Simulation summary

1. 4H-SiC (space group P63mc), N on C's site next to interstitial N, 4H polytype, charge +1, spin 1/2, on the quasi-cubic site of C, about Cs symmetry, nucleus: C with 1 N at 1.38 Å and 2 Si at 1.80 Å, with the most spin: PBEsol on HSE06 geometries A_iso(¹³C) 45.8 MHz, axial component b of the carbon-13 hyperfine tensor (A∥ = a + 2b) 56.7 MHz, Voronoi atomic spin population ρ 0.588 electrons
2. carbon (space group Fd-3m), divacancy (V2) (VC–VC), charge +1, spin 1/2, about Cs symmetry, nucleus: C with 4 C at 1.54 to 1.57 Å, 2.44 Å from the atom with the most spin, mean of 2 alike: r2SCAN on HSE06 geometries (remark: may be spin-contaminated; in a test radical the isotropic part was over 25% off the all-electron value) A_iso(¹³C) 21.5 MHz, axial component b of the carbon-13 hyperfine tensor (A∥ = a + 2b) 2.80 MHz